According to DFT-PBEsol, Rb2Zn2OSe2 in C2/m has a hole effective mass mh* harmonically averaged over directions of 0.572 m0, an isotropic shear modulus μ (Hill approximation) of 18.55 GPa, an isotropic Young's modulus in the Voigt–Reuss–Hill (VRH) scheme of 46.31 GPa, a highest zone-center phonon frequency of the computed cell of 636.2 cm-1, a Poisson's ratio (Hill) of 0.248 and a longitudinal wave velocity of the polycrystalline aggregate of 3.391 km s⁻¹. At the DFT-r2SCAN level, YSc4AlN6 in Pmmm shows a hole effective mass mh* harmonically averaged over directions of 0.355 m0. At the DFT-r2SCAN level, Na2GaAlO4 in I-4 shows a hole effective mass mh* harmonically averaged over directions of 2.852 m0. According to DFT-r2SCAN, InScY₂N₄ in Pmmm has a hole effective mass mh* harmonically averaged over directions of 0.437 m0.